First-principles data

[r²SCAN] Co2HfIn (space group P4/mmm): net spin moment = 0.00 μB/atom
[r²SCAN] Ti2VMo2 (space group R-3m): V/N = 15.4 Å^3/atom
[r²SCAN] ScTiP2 (space group R-3m): ρλ product along the least favorable axis = 13.2 ×10⁻¹⁶ Ω m²
[r²SCAN] Sr2MnPt4Si3 (space group P-4m2) (remark: metallic, and in good metals electrons carry most of the heat): Pugh's ratio B/G = 3.22, longitudinal wave velocity = 4.21 km/s, v_t = 1.97 km/s, average sound speed v_avg = 2.22 km/s, Debye temperature = 249 K, minimal lattice thermal conductivity (k_min) = 0.65 W m-1 K-1
[r2SCAN+U] Fe3O4F2 (space group C2/m): m*_h,b = 0.66 m0, m_h* (6° from a) = 1.4 m0, m_h* (6° from c*) = 5.5 m0
[r²SCAN] La3Pd6Zn2 (space group Im-3m): electric field gradient V_zz at La = 10.9 ×10²¹ V/m², quadrupole asymmetry parameter for lanthanum = 0.00, magnitude of the La quadrupole coupling constant = 54.4 MHz, highest pure quadrupole resonance frequency of lanthanum = 11.7 MHz, electric field gradient V_zz at Pd = 13.4 ×10²¹ V/m², quadrupole asymmetry parameter for palladium = 0.71
[r²SCAN] Ta3Ni4 (space group I4/mmm): N(E_F) with SOC = 0.46 per eV per atom, cohesive energy E_c including the spin-orbit interaction = 6.11 eV/atom
[r2SCAN+U] Li2NiMn2O6 (space group Cmce): 3d orbital population per Ni atom (occupied states) = 8.2, mean energy of the filled nickel 3d states measured from the valence band edge = -2.44 eV, 3d orbital population per Mn atom (occupied states) = 4.8, mean energy of the filled manganese 3d states measured from the valence band edge = -4.15 eV, 2p orbital population per O atom (occupied states) = 5.0, mean energy of the filled oxygen 2p states measured from the valence band edge = -3.14 eV
[r²SCAN] LaRh3Si2 (space group P6/mmm): spectral reflectance R(λ) at 450 nm = 43 %, spectral reflectance R(λ) at 550 nm = 61 %, spectral reflectance R(λ) at 633 nm = 60 %, spectral reflectance R(λ) at 650 nm = 60 %
[r²SCAN] Y4PdPt3 (space group Pm): electric field gradient V_zz at Pd = -7.12 ×10²¹ V/m², quadrupole asymmetry parameter for palladium = 0.39, magnitude of the Pd quadrupole coupling constant = 114 MHz, highest pure quadrupole resonance frequency of palladium = 33.1 MHz
[r2SCAN+rVV10] CsHgNbCl6 (space group P312): electric field gradient V_zz at Cs = 3.34 ×10²¹ V/m², quadrupole asymmetry parameter for cesium = 0.00, magnitude of the Cs quadrupole coupling constant = 0.277 MHz, highest pure quadrupole resonance frequency of cesium = 0.059 MHz, electric field gradient V_zz at Nb = 0.143 ×10²¹ V/m², quadrupole asymmetry parameter for niobium = 0.00
[r²SCAN] EuBi2O4Br (space group P4/mmm): average Bader charge of Eu = 2.12 e, average Bader charge of Bi = 1.87 e, average Bader charge of O = -1.28 e, average Bader charge of Br = -0.72 e